Computed values

rev-vdW-DF2//r²SCAN+rVV10 gives the reaction O-H* + BCl3 + NH3 → O-BCl2* + NH3·HCl (first ligand exchange) on α-cristobalite SiO2(101) with 4.9 single silanols per nm² (1.63 nm² cell) (remark: r2SCAN+rVV10 missed its lab check on barriers; a higher saddle may lie on the way; the saddle covers only a later part of the step) an E_a from the initial state of the path of 0.20 eV and an energy of the transition state with respect to the infinitely separated reactants of -2.19 eV.
r²SCAN+rVV10 predicts that the reaction SiH2Cl* → SiH2* + Cl* (decomposition of an adsorbed fragment; the group's Cl moves to a surface Ge atom that is three or more bonds from its site, and its Si atom bonds to a surface Ge atom that is two bonds from its site) at the two atoms of one dimer (Ge-SiH2Cl and Ge-Cl) on otherwise clean Ge(001)-2×1 with its in-plane lattice constant strained by −1.5% (periodic surface cell, 2.48 nm²) (remark: this method missed its lab check on barriers; a state with two lone dangling bonds may have a lower, spin-polarized form; the reference surface relaxed to a lower form) has a barrier height of 1.17 eV and a ΔE‡_rev of 0.81 eV.
RPBE//r²SCAN+rVV10 gives the ligand transfer O* + CCl4 → O-CCl3* + Cl*, which hands Cl to a top Ti atom (originally bonded to 5 O) on bare anatase TiO2(101) (1.55 nm² cell) (remark: not checked against measurements; the saddle may be that of another motion) an activation barrier relative to the adsorbed state of 1.29 eV, an E_TS relative to the separated reactants of 1.67 eV, an activation barrier in the reverse direction of 1.79 eV and an overall barrier (largest rise from any state to a later one) of 1.67 eV.
RPBE//r²SCAN+rVV10 gives the ligand transfer F* + TiCl4 → Cl* + TiFCl3, which hands Cl to the added Al atom (originally bonded to 5 F; already with 2 Cl in place of as many F) on α-AlF3(01-12) with a single AlF3 ad-unit (1.92 nm^2 surface supercell) (remark: r2SCAN+rVV10 missed its lab check on barriers; a higher saddle may lie on the way; a lower path may exist; other bonds change too; the barrier may be largely the molecule's release from another site) an activation barrier relative to the adsorbed state of 0.54 eV, an E_TS relative to the separated reactants of 0.57 eV and a barrier for the reverse step, starting from the adsorbed products of 0.42 eV.
r²SCAN+rVV10 gives the reaction PH3(g) → PH2* + H* (dissociative adsorption; PH2 goes to the Al atom and H to the As atom) at two bonded surface atoms (bare Al and bare As) on GaAs(110) surface without adsorbates (periodic surface cell, 1.35 nm²) (remark: this method missed its lab check on barriers) an activation barrier relative to the adsorbed state of 1.37 eV, a TS energy vs. separated reactants of 0.37 eV and a ΔE‡_rev of 1.10 eV.
rev-vdW-DF2//r²SCAN+rVV10 predicts that the ligand transfer F* + BI3 → I* + BFI2, which hands I to a top Al atom (originally bonded to 3 O and 3 F) on fluorinated α-phase Al2O3(0001) with 15.3 F per square nanometre (1.37 nm^2 surface supercell) (remark: r2SCAN+rVV10 missed its lab check on barriers; a surface atom is also pulled from its site) has an activation barrier relative to the adsorbed state of 2.78 eV, an E_TS relative to the separated reactants of 2.44 eV, a barrier for the reverse step, starting from the adsorbed products of 0.94 eV and an effective barrier including desorption, defined as the largest rise from any state to a later state of 2.78 eV.
r²SCAN+rVV10 predicts that the etch step CH3Cl(g) → CH3 (on 3 Ti) + Cl (on 3 Ti) (CH3Cl breaking its C-Cl bond) on clean Ti(0001) surface (1.19 nm^2 surface supercell) (remark: not checked against measurements; r2SCAN+rVV10's magnetism here may be an artefact; the saddle may be that of another motion) has an activation barrier relative to the adsorbed state of 0.03 eV, an E_TS relative to the separated reactants of -0.50 eV and an activation barrier in the reverse direction of 3.91 eV.
rev-vdW-DF2//r²SCAN+rVV10 gives the etch step Cl(g) → Cl (on its neighbour Si), with none of the surface's bonds parted (the first reaction of Cl• near the Ge-Si back bond of (*Si)2(*SiCl)GeCl) on Si0.5Ge0.5(100)(2×1) with one Cl per dimer atom (near the site: one Si atom starts bonded to Si at 2.35, Ge at 2.38, Ge at 2.40, Ge at 2.40 Å, 1.22 nm² cell) (remark: r2SCAN+rVV10 missed its lab check on barriers; another bond may react more easily; its electronic state is in doubt; one random arrangement of the alloy; semilocal DFT tends to lower or remove radicals' barriers; the etchant has already bound at the start; the saddle may be that of another motion) an activation barrier relative to the initial state of -0.01 eV.
r²SCAN+rVV10 predicts that the reaction Ta-O + HCl → Ta-Cl + H-O of one molecule with one Ta-O bond in amorphous Ta2O5 (at the bond with the lowest transition state found) (remark: barely checked against measurements; a learned potential made the glass; probably about 0.2 eV too low, to judge by coupled cluster on molecules; the search is unsure in glasses with a metal; the molecule may have easier ways to react; the attacked bond doesn't fully break; a higher saddle may lie on the way) has an energy barrier relative to the most stable pre-reaction complex at the bond of 0.24 eV.
HSE06-D3(BJ)//r²SCAN+rVV10 gives the reaction Br* + H* → HBr(g) (recombinative desorption) at the two atoms of one dimer (Ge-Br and Sn-H) on otherwise Cl-passivated Ge(001)-2×1 surface (periodic surface cell, 2.56 nm²) (remark: r2SCAN+rVV10 missed its lab check on barriers) a barrier height of 1.37 eV, a ΔE‡_rev (adsorbed products) of 0.31 eV and an energetic span of the reaction path, desorption included (largest rise from any state to a later one) of 1.72 eV.
HSE06-D3(BJ)//r²SCAN+rVV10 with a ωB97M-V cluster correction predicts that the etch step (*Si)3Si(OH) + H2O(g) + H2O(g) → (*Si)2Si(OH)2 + *SiH + H2O(g) (H2O breaking the Si-Si back bond, with a second H2O as the proton's relay) on Si(111), with one OH on each top Si atom (1.15 nm² cell) (remark: r2SCAN+rVV10 missed its lab check on barriers; a barrierless path may exist; a higher saddle may lie on the way; the saddle covers only a later part of the step) has an activation barrier relative to the adsorbed reactants of 2.71 eV and an E_TS (relative to separated reactants) of 1.10 eV.
rev-vdW-DF2//r²SCAN+rVV10 predicts that the reaction O-ZnMe* + H2O → O-Zn(OH)* + CH4 (co-reactant's ligand exchange; following O-H* + ZnMe2 → O-ZnMe* + CH4; the grafted Zn is bonded to one O and one OH of the surface) on hydroxylated cubic bixbyite In2O3(111) with 3.4 bridging OH groups per nm² (periodic surface cell, 1.78 nm²) (remark: r2SCAN+rVV10 missed its lab check on barriers) has an activation barrier relative to the adsorbed state of 1.45 eV, a TS energy vs. separated reactants of 0.50 eV and a ΔE‡_rev (adsorbed products) of 0.94 eV.
rev-vdW-DF2//r²SCAN+rVV10 gives the ligand transfer F* + TiBr4 → Br* + TiFBr3, which hands Br to a top Zn atom (originally bonded to 4 F and 1 O) on fluorinated hexagonal wurtzite (P6_3mc) ZnO(10-10) with 11.9 F/nm² (1.34 nm^2 surface supercell) (remark: r2SCAN+rVV10 missed its lab check on barriers; a higher saddle may lie on the way; a ligand has nearly transferred in the adsorbed state; a lower path may exist; the barrier may be largely the molecule's release from another site; the surface is metastable, as it has a lower form) an activation barrier relative to the adsorbed state of 0.45 eV and an effective barrier including desorption, defined as the largest rise from any state to a later state of 0.45 eV.
RPBE//r²SCAN+rVV10 gives the reaction N-H* + V(NMe2)4 → N-V(NMe2)3* + HNMe2 (first ligand exchange) on beta-Si3N4 (0001) surface, 6.0 NH2/nm² + 6.0 NH/nm² (periodic surface cell, 1.50 nm²) (remark: r2SCAN+rVV10 missed its lab check on barriers) an activation barrier relative to the adsorbed state of 2.24 eV, a TS energy vs. separated reactants of 2.73 eV and a ΔE‡_rev (adsorbed products) of -0.14 eV.
r²SCAN+rVV10 gives the reaction Si-N + CH3OH → Si-OCH3 + H-N of one molecule with one Si-N bond in H-containing amorphous SiOCN (11 at.% H, simulated as Si40O40N18C10H14) (at the bond with the lowest-energy activated complex found) (remark: barely checked against measurements; the glass is a bond-switching model; probably about 0.2 eV too low, to judge by coupled cluster on molecules; the attacked bond doesn't fully break) an energy barrier relative to the most stable pre-reaction complex at the bond of 0.85 eV.
rev-vdW-DF2//r²SCAN+rVV10 predicts that the etch step *Ga + *OH + HF(g) + NH3(g) → *Ga-F + H2O(g) + NH3(g) (HF turning OH into H2O, with NH3 as the proton's relay) on hydroxylated beta-phase Ga2O3(010) carrying 5.8 on-top OH and 5.8 bridging OH per nm² (supercell cross-section 1.37 nm²) (remark: not checked against measurements; a barrierless path may exist; a better way to the gas may need less; a higher saddle may lie on the way; no saddle was found) has an energy barrier measured from the path's initial state of 2.14 eV and an overall reaction barrier, taken as the greatest climb from any state to a later one on the energy profile including desorption of 2.14 eV.
RPBE//r²SCAN+rVV10 gives the ligand transfer Cl* + SiI(CH3)3 → I* + SiCl(CH3)3, which hands I to a top Ni atom (originally bonded to 5 Cl) on NiCl2(10-14) (1.44 nm² cell) (remark: r2SCAN+rVV10 missed its lab check on barriers) an activation barrier relative to the adsorbed state of 1.20 eV, an E_TS relative to the separated reactants of 1.33 eV and a barrier for the reverse step, starting from the adsorbed products of 0.55 eV.
rev-vdW-DF2 on r²SCAN+rVV10 geometries predicts that the reaction Al-O + H2 → Al-H + H-O of one molecule with one Al-O bond in non-crystalline LaAlO3 (for cleavage of one typical Al–O bond of length 1.76 Å, Al center bound to 4 O, departing O bound to 2 Al and 1 La, angles at O of 113° and 125° to the bond) (remark: barely checked against measurements; a learned potential made the glass; other bonds change too; probably about 0.2 eV too low, to judge by coupled cluster on molecules; the search is unsure in glasses with a metal; includes the molecule's move from another atom, where it may react more easily; the attacked bond doesn't fully break) has an energy barrier relative to the most stable pre-reaction complex at the bond of 1.25 eV.
HSE06-D3(BJ)//r²SCAN+rVV10 predicts that the reaction Bi(CH3)3(g) → Bi(CH3)2* + CH3* (dissociative adsorption; Bi(CH3)2 goes to the P atom and CH3 to the In atom) at two bonded surface atoms (bare In and bare P) on clean InP(110) (1.47 nm² cell) (remark: r2SCAN+rVV10 missed its lab check on barriers) has an energy barrier relative to the adsorbed reactants of 1.39 eV, an energy of the transition state with respect to the infinitely separated reactants of 0.23 eV and a barrier ΔE‡ to the back reaction of 2.00 eV.
r²SCAN+rVV10 gives the reaction La-O + CH3OH → La-OCH3 + H-O of one molecule with one La-O bond in non-crystalline La2Si2O7 (at the bond with the lowest-energy activated complex found) (remark: barely checked against measurements; a learned potential made the glass; probably about 0.2 eV too low, to judge by coupled cluster on molecules; the search is unsure in glasses with a metal; the molecule may have easier ways to react) an energy barrier relative to the most stable pre-reaction complex at the bond of 0.43 eV.
rev-vdW-DF2//r²SCAN+rVV10 gives the ligand transfer F* + TiCl4 → Cl* + TiFCl3, which hands Cl to a top Hf atom (originally bonded to 6 F) on non-crystalline HfF4 (1.39 nm^2 surface supercell) (remark: r2SCAN+rVV10 missed its lab check on barriers; a higher saddle may lie on the way; a lower path may exist; one site of one small amorphous model) an activation barrier relative to the adsorbed state of 0.08 eV, an E_TS relative to the separated reactants of -0.50 eV and a barrier for the reverse step, starting from the adsorbed products of 0.02 eV.
RPBE//r²SCAN+rVV10 gives the ligand transfer F* + B(CH3)3 → CH3* + BF(CH3)2, which hands CH3 to a top Ga atom (originally bonded to 5 F) on GaF3(01-12) slab at its fivefold-coordinated site (2.01 nm^2 surface supercell) (remark: r2SCAN+rVV10 missed its lab check on barriers; a lower path may exist) an activation barrier relative to the adsorbed state of 0.40 eV, an E_TS relative to the separated reactants of 0.67 eV and a barrier for the reverse step, starting from the adsorbed products of 0.86 eV.
r²SCAN+rVV10 gives the reaction O-H* + Si2Cl6 → O-Si(SiCl3)Cl2* + HCl (first ligand exchange; SiCl3 = trichlorosilyl) on amorphous HfO2 with 6.7 × 10¹⁴ OH groups/cm² (slab area 1.19 nm² per cell) (remark: this method missed its lab check on barriers; a lower path may exist; one patch of a glass that a learned potential made; other bonds change too; the saddle covers only part of the step) an energy barrier relative to the adsorbed reactants of 0.73 eV, an energy of the transition state with respect to the infinitely separated reactants of -1.02 eV, a reverse reaction barrier, measured from an intermediate of 0.19 eV and an overall barrier for reaction and desorption, taken as the largest uphill energy difference from any earlier to any later state of 0.83 eV.
ωB97M-V//r²SCAN+rVV10 predicts that the reaction PH2C(CH3)3(g) → PHC(CH3)3* + H* (dissociative adsorption; PHC(CH3)3 goes to the Ga atom and H to the As atom) at two bonded surface atoms (bare Ga and bare As) on clean GaAs(110) (1.35 nm² cell) (remark: r2SCAN+rVV10 missed its lab check on barriers) has an activation barrier relative to the adsorbed state of 1.77 eV, a TS energy vs. separated reactants of 0.56 eV and a ΔE‡_rev of 1.21 eV.